According to r²SCAN, tetragonal CuAl₇ (P4/mmm, tetragonal) has a length of lattice vector a of 3.960 Å and a unit cell dimension c of 7.794 Å.
According to HSE, a Cl substitutional on S (site 2 of 3) in triclinic Hg₂Zn₄S₃Se₃ (P1, triclinic) (1 in 6) has a theoretical widest DOS gap near the Fermi level E_F of 1.010 eV and a theoretical energy separation between the highest filled and lowest empty states of 0.000 eV.
At the GFN1-xTB (tight binding) level, In3Al2GaP6 (Cm) shows a polycrystalline shear modulus in the Voigt-Reuss-Hill approximation of 31.05 GPa, a Hill Young's modulus E_H of 81.29 GPa, a highest Γ-point phonon frequency of the simulation cell of 392.3 cm^-1, an alloy formation enthalpy from the Cm parent compounds InGaP₂ and InAlP₂ of -18.45 meV per atom, a Voigt-Reuss-Hill Poisson ratio ν_VRH of 0.309 and a H_V (empirical estimate) of 4.688 GPa.
At the HSE level, hexagonal ZrCu₂Ga (P6₃/mmc, hexagonal) (remark: doubtful: it includes the strain energy of another functional's geometry) shows a formation energy from the elements of -0.36 eV atom⁻¹.
According to HSE06+D3, Li2PtBr6 (P-31m) has a theoretical E_g (direct) of 2.985 eV.
At the GGA-PBEsol level, tetragonal La₂Y₄Sn₃O₂(101) surface (I4/mmm, tetragonal) (4.6 Å film) shows a γ_surf of 1.02 J m-2.
According to r2SCAN+D3(BJ)-ATM, monoclinic La₄BiAs₂Te (P2/m, monoclinic) has a near-Fermi-level density of states (DOS, window half-width ≈ 0.4 eV) of 0.322 states/eV per atom.
At the SOGGA level, the neutral Pt self-interstitial in tetragonal Sr₂RuPt₃Ge₄ (P4̄m2, tetragonal) (30-atom cell, from the pure elements) (remark: doubtful: it includes the strain energy of another functional's geometry) shows a defect formation enthalpy ΔH_f of 1.36 eV.